Simulation summary

monoclinic O5 Sr1 W1 Zn1 (C2/c); HSE06; W-site bond length averaged over the 6 nearest neighbours: 1.907 angstrom